monoclinic HfSi2O6 (C2/c), temperature: 300, grain: 20 by Boltzmann equation in PET-MAD, on a structure that the potential relaxed and DFT didn't => mean lattice thermal conductivity at 300 K by the Boltzmann equation in a learned potential 8.57 W/(m K), lattice thermal conductivity in its best direction at 300 K by the Boltzmann equation in a learned potential 12.05 W/(m K), lattice thermal conductivity in its worst direction at 300 K by the Boltzmann equation in a learned potential 6.35 W/(m K), ratio of the best direction's lattice thermal conductivity to the worst's at 300 K by the Boltzmann equation in a learned potential 1.90, mean lattice thermal conductivity with one isotope of each element at 300 K by the Boltzmann equation in a learned potential 8.60 W/(m K), mean width of the phonons, as a share of their frequency, at 300 K by the Boltzmann equation in a learned potential 1.29 %
orthorhombic AgMoO2(AsO4) (P2_12_12_1), temperature: 300 by Boltzmann equation in PET-MAD, on a structure that the potential relaxed and DFT didn't => mean lattice thermal conductivity at 300 K by the Boltzmann equation in a learned potential 0.89 W/(m K), lattice thermal conductivity in its best direction at 300 K by the Boltzmann equation in a learned potential 1.37 W/(m K), lattice thermal conductivity in its worst direction at 300 K by the Boltzmann equation in a learned potential 0.57 W/(m K), ratio of the best direction's lattice thermal conductivity to the worst's at 300 K by the Boltzmann equation in a learned potential 2.41, mean lattice thermal conductivity with one isotope of each element at 300 K by the Boltzmann equation in a learned potential 0.89 W/(m K), mean width of the phonons, as a share of their frequency, at 300 K by the Boltzmann equation in a learned potential 6.85 %
rhombohedral CaBi2Se4 (R-3m), temperature: 300 by Boltzmann equation in PET-MAD, on a structure that the potential relaxed and DFT didn't => mean lattice thermal conductivity at 300 K by the Boltzmann equation in a learned potential 2.28 W/(m K), lattice thermal conductivity in its best direction at 300 K by the Boltzmann equation in a learned potential 3.11 W/(m K), lattice thermal conductivity in its worst direction at 300 K by the Boltzmann equation in a learned potential 0.64 W/(m K), ratio of the best direction's lattice thermal conductivity to the worst's at 300 K by the Boltzmann equation in a learned potential 4.83, mean lattice thermal conductivity with one isotope of each element at 300 K by the Boltzmann equation in a learned potential 2.30 W/(m K), mean width of the phonons, as a share of their frequency, at 300 K by the Boltzmann equation in a learned potential 2.70 %
rhombohedral Sr3ScCrO6 (R-3c), temperature: 300 by Boltzmann equation in PET-OMat, on a structure that the potential relaxed and DFT didn't (remark: without scattering by spins) => mean lattice thermal conductivity at 300 K by the Boltzmann equation in a learned potential 5.92 W/(m K), lattice thermal conductivity in its best direction at 300 K by the Boltzmann equation in a learned potential 9.35 W/(m K), lattice thermal conductivity in its worst direction at 300 K by the Boltzmann equation in a learned potential 4.20 W/(m K), ratio of the best direction's lattice thermal conductivity to the worst's at 300 K by the Boltzmann equation in a learned potential 2.23, mean lattice thermal conductivity with one isotope of each element at 300 K by the Boltzmann equation in a learned potential 5.95 W/(m K), lattice thermal conductivity along a at 300 K by the Boltzmann equation in a learned potential 4.20 W/(m K)
tetragonal CaB2C2 (I4/mcm), temperature: 300 by Boltzmann equation in PET-MAD, on a structure that the potential relaxed and DFT didn't => mean lattice thermal conductivity at 300 K by the Boltzmann equation in a learned potential 29.75 W/(m K), lattice thermal conductivity in its best direction at 300 K by the Boltzmann equation in a learned potential 37.24 W/(m K), lattice thermal conductivity in its worst direction at 300 K by the Boltzmann equation in a learned potential 14.77 W/(m K), ratio of the best direction's lattice thermal conductivity to the worst's at 300 K by the Boltzmann equation in a learned potential 2.52, mean lattice thermal conductivity with one isotope of each element at 300 K by the Boltzmann equation in a learned potential 33.59 W/(m K), mean width of the phonons, as a share of their frequency, at 300 K by the Boltzmann equation in a learned potential 0.62 %
alpha-B2O3 (P3_121), temperature: 300 by Boltzmann equation in PET-MAD, on a structure that the potential relaxed and DFT didn't => mean lattice thermal conductivity at 300 K by the Boltzmann equation in a learned potential 8.10 W/(m K), lattice thermal conductivity in its best direction at 300 K by the Boltzmann equation in a learned potential 9.77 W/(m K), lattice thermal conductivity in its worst direction at 300 K by the Boltzmann equation in a learned potential 4.75 W/(m K), ratio of the best direction's lattice thermal conductivity to the worst's at 300 K by the Boltzmann equation in a learned potential 2.06, mean lattice thermal conductivity with one isotope of each element at 300 K by the Boltzmann equation in a learned potential 8.47 W/(m K), mean width of the phonons, as a share of their frequency, at 300 K by the Boltzmann equation in a learned potential 1.22 %; vs measured: B2O3 (amorphous): thermal conductivity 0.58 W/(m K) (300 K)
CuPt-ordered GaAlAs2, temperature: 300 by Boltzmann equation in PET-MAD, on a structure that the potential relaxed and DFT didn't => mean lattice thermal conductivity at 300 K by the Boltzmann equation in a learned potential 39.89 W/(m K), lattice thermal conductivity in its best direction at 300 K by the Boltzmann equation in a learned potential 42.25 W/(m K), lattice thermal conductivity in its worst direction at 300 K by the Boltzmann equation in a learned potential 35.17 W/(m K), ratio of the best direction's lattice thermal conductivity to the worst's at 300 K by the Boltzmann equation in a learned potential 1.20, mean lattice thermal conductivity with one isotope of each element at 300 K by the Boltzmann equation in a learned potential 40.58 W/(m K), mean width of the phonons, as a share of their frequency, at 300 K by the Boltzmann equation in a learned potential 0.36 %; vs measured: Al0.5Ga0.5As (alloy, F-43m): thermal conductivity 11 W/(m K) (alloy)
GaP, temperature: 300 by Boltzmann equation in PET-MAD, on a structure that the potential relaxed and DFT didn't => mean lattice thermal conductivity at 300 K by the Boltzmann equation in a learned potential 88.39 W/(m K), lattice thermal conductivity in its best direction at 300 K by the Boltzmann equation in a learned potential 88.39 W/(m K), lattice thermal conductivity in its worst direction at 300 K by the Boltzmann equation in a learned potential 88.39 W/(m K), ratio of the best direction's lattice thermal conductivity to the worst's at 300 K by the Boltzmann equation in a learned potential 1.00, mean lattice thermal conductivity with one isotope of each element at 300 K by the Boltzmann equation in a learned potential 96.06 W/(m K), mean width of the phonons, as a share of their frequency, at 300 K by the Boltzmann equation in a learned potential 0.58 %; vs measured: thermal conductivity 77 W/(m K) (zincblende, 298 K)
B4 MgSe, temperature: 300 by Boltzmann equation in PET-MAD, on a structure that the potential relaxed and DFT didn't => mean lattice thermal conductivity at 300 K by the Boltzmann equation in a learned potential 22.96 W/(m K), lattice thermal conductivity in its best direction at 300 K by the Boltzmann equation in a learned potential 25.51 W/(m K), lattice thermal conductivity in its worst direction at 300 K by the Boltzmann equation in a learned potential 21.68 W/(m K), ratio of the best direction's lattice thermal conductivity to the worst's at 300 K by the Boltzmann equation in a learned potential 1.18, mean lattice thermal conductivity with one isotope of each element at 300 K by the Boltzmann equation in a learned potential 25.14 W/(m K), mean width of the phonons, as a share of their frequency, at 300 K by the Boltzmann equation in a learned potential 0.74 %
trigonal Mg2Al2S5 (P-3m1), temperature: 300, grain: 20 by Boltzmann equation in PET-MAD, on a structure that the potential relaxed and DFT didn't => mean lattice thermal conductivity at 300 K by the Boltzmann equation in a learned potential 10.30 W/(m K), lattice thermal conductivity in its best direction at 300 K by the Boltzmann equation in a learned potential 15.01 W/(m K), lattice thermal conductivity in its worst direction at 300 K by the Boltzmann equation in a learned potential 0.87 W/(m K), ratio of the best direction's lattice thermal conductivity to the worst's at 300 K by the Boltzmann equation in a learned potential 17.16, mean lattice thermal conductivity with one isotope of each element at 300 K by the Boltzmann equation in a learned potential 10.43 W/(m K), mean width of the phonons, as a share of their frequency, at 300 K by the Boltzmann equation in a learned potential 1.29 %
stannite-type Cu2MgSnS4, temperature: 300, grain: 20 by Boltzmann equation in PET-MAD, on a structure that the potential relaxed and DFT didn't => mean lattice thermal conductivity at 300 K by the Boltzmann equation in a learned potential 4.59 W/(m K), lattice thermal conductivity in its best direction at 300 K by the Boltzmann equation in a learned potential 4.72 W/(m K), lattice thermal conductivity in its worst direction at 300 K by the Boltzmann equation in a learned potential 4.52 W/(m K), ratio of the best direction's lattice thermal conductivity to the worst's at 300 K by the Boltzmann equation in a learned potential 1.04, mean lattice thermal conductivity with one isotope of each element at 300 K by the Boltzmann equation in a learned potential 4.62 W/(m K), mean width of the phonons, as a share of their frequency, at 300 K by the Boltzmann equation in a learned potential 3.75 %
MgAl2SiN4 (Pmn21), temperature: 300 by Boltzmann equation in PET-MAD, on a structure that the potential relaxed and DFT didn't => mean lattice thermal conductivity at 300 K by the Boltzmann equation in a learned potential 92.76 W/(m K), lattice thermal conductivity in its best direction at 300 K by the Boltzmann equation in a learned potential 95.07 W/(m K), lattice thermal conductivity in its worst direction at 300 K by the Boltzmann equation in a learned potential 88.39 W/(m K), ratio of the best direction's lattice thermal conductivity to the worst's at 300 K by the Boltzmann equation in a learned potential 1.08, mean lattice thermal conductivity with one isotope of each element at 300 K by the Boltzmann equation in a learned potential 96.62 W/(m K), mean width of the phonons, as a share of their frequency, at 300 K by the Boltzmann equation in a learned potential 0.31 %
ZnS (F-43m), temperature: 300 by Boltzmann equation in PET-MAD, on a structure that the potential relaxed and DFT didn't => mean lattice thermal conductivity at 300 K by the Boltzmann equation in a learned potential 44.33 W/(m K), lattice thermal conductivity in its best direction at 300 K by the Boltzmann equation in a learned potential 44.33 W/(m K), lattice thermal conductivity in its worst direction at 300 K by the Boltzmann equation in a learned potential 44.33 W/(m K), ratio of the best direction's lattice thermal conductivity to the worst's at 300 K by the Boltzmann equation in a learned potential 1.00, mean lattice thermal conductivity with one isotope of each element at 300 K by the Boltzmann equation in a learned potential 50.85 W/(m K), mean width of the phonons, as a share of their frequency, at 300 K by the Boltzmann equation in a learned potential 1.84 %; vs measured: thermal conductivity 0.27 W/(cm K) (cubic, 300 K)
Al2CO (Pna21), temperature: 300 by Boltzmann equation in PET-MAD, on a structure that the potential relaxed and DFT didn't => mean lattice thermal conductivity at 300 K by the Boltzmann equation in a learned potential 25.44 W/(m K), lattice thermal conductivity in its best direction at 300 K by the Boltzmann equation in a learned potential 27.44 W/(m K), lattice thermal conductivity in its worst direction at 300 K by the Boltzmann equation in a learned potential 21.69 W/(m K), ratio of the best direction's lattice thermal conductivity to the worst's at 300 K by the Boltzmann equation in a learned potential 1.27, mean lattice thermal conductivity with one isotope of each element at 300 K by the Boltzmann equation in a learned potential 25.49 W/(m K), mean width of the phonons, as a share of their frequency, at 300 K by the Boltzmann equation in a learned potential 0.80 %
tetragonal Cd4ZnS5 (I-4), temperature: 300 by Boltzmann equation in PET-MAD, on a structure that the potential relaxed and DFT didn't => mean lattice thermal conductivity at 300 K by the Boltzmann equation in a learned potential 7.84 W/(m K), lattice thermal conductivity in its best direction at 300 K by the Boltzmann equation in a learned potential 7.98 W/(m K), lattice thermal conductivity in its worst direction at 300 K by the Boltzmann equation in a learned potential 7.57 W/(m K), ratio of the best direction's lattice thermal conductivity to the worst's at 300 K by the Boltzmann equation in a learned potential 1.06, mean lattice thermal conductivity with one isotope of each element at 300 K by the Boltzmann equation in a learned potential 8.05 W/(m K), mean width of the phonons, as a share of their frequency, at 300 K by the Boltzmann equation in a learned potential 0.99 %
monoclinic Sr2GeS4 (P2_1), temperature: 300 by Boltzmann equation in PET-MAD, on a structure that the potential relaxed and DFT didn't => mean lattice thermal conductivity at 300 K by the Boltzmann equation in a learned potential 0.94 W/(m K), lattice thermal conductivity in its best direction at 300 K by the Boltzmann equation in a learned potential 1.11 W/(m K), lattice thermal conductivity in its worst direction at 300 K by the Boltzmann equation in a learned potential 0.79 W/(m K), ratio of the best direction's lattice thermal conductivity to the worst's at 300 K by the Boltzmann equation in a learned potential 1.41, mean lattice thermal conductivity with one isotope of each element at 300 K by the Boltzmann equation in a learned potential 0.95 W/(m K), mean width of the phonons, as a share of their frequency, at 300 K by the Boltzmann equation in a learned potential 4.57 %